PET-OMat-S (machine-learned potential) run on hexagonal La3Rh2In3 (P-62m) finished: elastic stiffness coefficient c44 = 24.73 GPa, isotropic Poisson ratio (VRH) = 0.383, polycrystalline longitudinal elastic wave velocity vl = 3.248 km/s, transverse wave speed cT in a polycrystalline solid = 1.417 km/s, Debye temperature derived from elastic moduli = 160.7 K
HSE06 run on orthorhombic CdS (Pmmn), (010) surface plane, 19.1 Å slab finished: mean nearest-neighbor separation = 2.523 Å, height difference between the highest and lowest nuclei in the film = 17.08 Å, minimum interatomic distance = 2.467 Å
MACE-MPA-0 (machine-learned potential) run on trigonal La9Co2NiBi3 (P-3m1) finished: transverse wave speed cT in a polycrystalline solid = 1.394 km/s, Debye temperature derived from elastic moduli = 149.7 K
r2SCAN+rVV10 run on orthorhombic LuAlO3 (Imma), V_O[0] center (3-fold site), 40-site supercell, all Δμ = 0 relative to the elemental phases finished: defect formation energy = 7.26 eV
B3LYP run on triclinic Ba4Sr2O5N (P1), pair in the middle configuration (remark: doubtful: it includes the strain energy of another functional's geometry) finished: binding energy Eb of the defect pair (negative for attraction) = 0.166 eV
PBEsol run on CaRhF6 (R-3) finished: mean density of states in a window of roughly ±0.4 eV centred on EF = 0.629 states/eV per atom, spin polarization P close to the Fermi level = -61.27 %, maximum atom-resolved spin moment = 0.587 μ_B
r2SCAN+D3(BJ)-ATM run on Zr2InAl (I-4m2), (100) surface, 6.2 Å film finished: surface energy σ = 1.85 J m-2
PBEsol run on orthorhombic Cu3AsS4, Te_S center (site 2 of 3), 1/16 substitution finished: mean density of states in a window of roughly ±0.4 eV centred on EF = 0.276 states/eV per atom
r²SCAN run on monoclinic Pb3SnSe2Te2 (Cm), (010) surface plane, 8.8 Å slab finished: surface energy σ = 0.24 J m-2
PET-OMat-S (machine-learned potential) run on hexagonal HfCr3Ge2 (P63/mmc), C_i[0] center, 36-site supercell, all Δμ = 0 relative to the elemental phases finished: defect formation energy = 0.25 eV
TASK run on monoclinic Ba2CoB2O6 (C2/m) (remark: not the ground state) finished: net magnetic moment μ = 0.27 Bohr magnetons per atom
SCAN+rVV10 run on rhombohedral Na2CaSnBr6 (R3), H_i[0] center, 30-site supercell, all Δμ = 0 relative to the elemental phases (remark: doubtful: it includes the strain energy of another functional's geometry) finished: defect formation energy = 1.90 eV
r2SCAN+SOC run on W2Mo3S9Se, V_S[0] center (site 8 of 9) in a sheet, 30-site supercell, all Δμ = 0 relative to the elemental phases (remark: doubtful: it includes the strain energy of another functional's geometry) finished: defect formation energy = 2.86 eV
PBEsol run on FeCo2 (C2/m), (001) surface, 4.0 Å film finished: E_vac − EF = 4.91 eV
r2SCAN+D4 run on BaCuSi2O6 (I4/mmm), neutral H interstitial, 40-atom cell finished: net spin magnetic moment per cell = 5 μ_B, maximum atom-resolved spin moment = 0.882 μ_B
PBEsol run on monoclinic CaAl2O4 (P21/m) finished: strong-absorption edge at α = 10 × 10⁴ cm⁻¹ = 5.835 eV, R(589 nm) = 9.045 %, refractive index at a wavelength of 589 nm = 1.860, extinction coefficient k at 589 nm = 0.000, refractive index at a wavelength of 193 nm = 2.264, extinction coefficient k at 193 nm = 0.295 [expt.: CaAl2O4 (P21/c): refractive index 1.643 (at 589 nm)]
EAM (force field) run on tetragonal AgCu3 (P4/nmm), (100) surface plane, 5.5 Å slab finished: surface energy σ = 1.24 J m-2
PBEsol run on triclinic LiFeO3 (P1), V_Fe[0] center (site 2 of 2), 30-site supercell (remark: not the ground state) finished: net spin magnetic moment per cell = 10 μ_B, maximum atom-resolved spin moment = 1.834 μ_B
HSE06 run on rhombohedral CsLaIn2Br6 (R3), Cs_i[0] center, 30-site supercell, all Δμ = 0 relative to the elemental phases (remark: doubtful: it includes the strain energy of another functional's geometry) finished: defect formation energy = -0.15 eV
HISS run on orthorhombic Rh2InP (Pmmn), (100) surface plane, 7.1 Å slab (remark: doubtful: it includes the strain energy of another functional's geometry) finished: surface energy σ = 1.41 J m-2
SevenNet-0 (machine-learned potential) run on trigonal Ni3CuAl6 (P3m1) finished: bulk modulus = 131 GPa
vdW-DF2 run on orthorhombic AgCo2GaF8 (Cmmm), Cd_Ag center, 1/4 substitution (remark: not the ground state) finished: net spin magnetic moment per cell = 23 μ_B, maximum atom-resolved spin moment = 2.610 μ_B
HSE06 run on orthorhombic Ca2Pd4SnGe3 (C222), Zn_Ge center (4-fold site), 1/9 substitution finished: mean density of states in a window of roughly ±0.4 eV centred on EF = 0.381 states/eV per atom
HSE12 run on Mg2Zn3Al2 (C2/m) finished: calculated bandgap = 0.00 eV